Calculated properties

| compound | system | method | remark | out-of-plane IR intensity per cell [km/mol] |
|---|---|---|---|---|
| α-cristobalite SiO2(101) with 4.9 single silanols per nm² | band of the C-H stretch of CH2 bonded to C and N (the higher in wavenumber of 2 such; one mode per cell) at the reacting site after the step O-H* + SiMe3(NEt2) → O-SiMe2(NEt2)* + CH4, 1.6 nm² cell | r²SCAN+rVV10 | not checked against measurements; the product may have lower forms | 1.0 |
| otherwise H-passivated (110) surface of Si | band of the Si-H stretch of SiH3 bonded to Si (2 modes per cell) at the reacting site after the step Si2H6(g) → Si2H5* + H* (at two bonded surface atoms (bare Si and bare Ge)), 1.3 nm² supercell | r²SCAN+rVV10 | not checked against measurements; the product may have lower forms | 71 |
| aminated monoclinic HfO2(001) bearing 3.8 μ-NH2 and 3.8 μ-OH per nm² | band of the scissor of NH2 bonded to two Hf (2 modes per cell) at the reacting site after the step N-H* + HfCl4 → N-HfCl3* + HCl, 1.1 nm² supercell | rev-vdW-DF2 | not checked against measurements; the product may have lower forms | 22 |
| NH2/NH-terminated β-Si3N4(0001) (6.0 NH2 nm⁻², 6.0 NH nm⁻²) | band of the wag of NH2 bonded to Hf and Si (one mode per cell) at the reacting site before the step N-Hf(NH2)(NEtMe)2* + NH3 → N-Hf(NH2)2(NEtMe)* + HNEtMe (earlier: Hf(NEtMe)4 binds at N-H and loses NEtMe as HNEtMe, then NH3 replaces the grafted group's NEtMe with NH2, releasing HNEtMe), 1.5 nm² supercell | rev-vdW-DF2 | not checked against measurements | 39 |